## AuAg2Pd5 [Cmmm]
OFR2 results
remark: doubtful: it includes the strain energy of another functional's geometry
energy of mixing from Pd5Ag3 and Pd5Au3 in the Cmmm structure: -3.648 meV/atom